an O vacancy near the interface of orthorhombic HfO2(100) on amorphous SiO2, 0.3 Å into the orthorhombic HfO2 from interface 1
functional: hybrid DFT (HSE06)
remark: one site in one model; this method missed its lab check
ε(+2/0) − E_VBM (orthorhombic HfO2): 3.77 eV
ε(0/-1) − E_VBM (orthorhombic HfO2): 5.04 eV
ε(-1/-2) − E_VBM (orthorhombic HfO2): 5.13 eV